DFT results

LaO2 in P-1 by HSE06 hybrid DFT -> calculated band gap 0.00 eV
tetragonal Ti4NbGa3 in I4/mmm, #139, Ge_Ga defect (14-fold site), 1-in-12 replacement by GGA-PBEsol -> density of states within about 0.4 eV of the Fermi level 0.651 states/eV per atom
tetragonal YCuP (110) surface in I41md, #109, 5.5 Å thin film by r2SCAN meta-GGA -> electron affinity 3.27 eV
L12 AuCu3 in Pm-3m, Sc substituting for Cu, 1 in 24 by HISS -> density of states within about 0.4 eV of the Fermi level 0.237 states/eV per atom
tetragonal Mg2Y (001) surface in I41/amd, #141, 6.9 Å thin film by r²SCAN+D3(BJ)-ATM+SOC -> work function 2.86 eV
D019 WCo3 in P63/mmc by DFT-LDA -> density of states within about 0.4 eV of the Fermi level 0.874 states/eV per atom, spin polarisation near the Fermi level -2.97 %, largest spin moment on one atom 0.161 μB
Zr3Mn3Ge2Si, (10-10) thin film, film thickness ~11 Å, plane indexed on the ordered lattice, Sn replacing the outermost Ge atoms by HSE06 hybrid DFT -> calculated band gap 0.00 eV
La3In2 in Immm by SCAN+rVV10 (remark: doubtful: it includes the strain energy of another functional's geometry) -> energy of formation -0.61 eV per atom
monoclinic Cd4Hg3Te7 in C2, #5, substitutional vanadium impurity at the Cd site (site 3 of 4), 1-in-8 replacement by HSE06 hybrid DFT (remark: doubtful: it includes the strain energy of another functional's geometry) -> substitution energy 0.13 eV
hexagonal CaYPd4Al2 in P-6m2, #187 by GGA-PBEsol -> density of states within about 0.4 eV of the Fermi level 0.506 states/eV per atom
trigonal Zr3Cu4Ge2 in P31m, #157, Pt_Cu defect (9-fold site), 1-in-12 replacement by AM05 -> density of states within about 0.4 eV of the Fermi level 0.424 states/eV per atom
monoclinic CoSi (100) surface in P21/c, #14, 7.6 Å thin film by WC -> density of states within about 0.2 eV of the Fermi level 0.468 states/eV per atom
orthorhombic Ti3VO8 (010) surface in Immm, #71, 9.7 Å thin film by r2SCAN meta-GGA -> ionization potential 6.32 eV
orthorhombic TaNbGe (001) surface in Pnma, #62, 8.4 Å thin film by HSE03 -> work function 4.30 eV
orthorhombic Ba6Au3As2P in Immm, #71 by PET-OMat-S+D3(BJ) (machine-learned potential) -> volume 30.8 Å³ per atom
V2Ga, (110) thin film, ~11 Å thick by r2SCAN meta-GGA -> work function 4.67 eV
CrPd4 in I4/m, (110) surface, 12.9 Å film by GGA-PBEsol (remark: not the ground state) -> net moment 0.62 μB per atom
monoclinic Sr2InSbO6 in P21/c, #14, neutral In_Sb defect, pure-element reservoirs, 40-atom supercell by r²SCAN+D3(BJ)-ATM (remark: doubtful: it includes the strain energy of another functional's geometry) -> defect formation energy 4.53 eV
orthorhombic Mn3CrGa2 in Amm2, #38 by MACE-MPA-0 (machine-learned potential) -> transverse speed of sound in a polycrystal 3.234 km/s, elastic Debye temperature 459.7 K
Cu3Al4 in R3m by PET-OMat-S (machine-learned potential) -> volume 14.1 Å³ per atom
In7GaAs5Sb3 in R3m by HSE12 -> calculated gap between filled and empty levels 0.059 eV
trigonal Hf4TiS10 in P-3m1, #164, Nb_Ti defect, 1-in-4 replacement by HSE06+D3(BJ) -> calculated gap between filled and empty levels 0.000 eV
monoclinic GdCuS2 (100) surface in P21/c, #14, 12.5 Å thin film by HSE12s -> largest spin moment on one atom 7.039 μB
tetragonal KAg2VO4 (100) surface in I-42m, #121, 5.8 Å thin film by HISS -> calculated band gap 3.19 eV